Crystal  Symmetry  System  Theory  Bader charge on Er for defect charge state q = 0 [e]
ordered In0.25Al0.75P  #215  substitutional erbium impurity at the indium site, ordered alloy  r²SCAN  1.76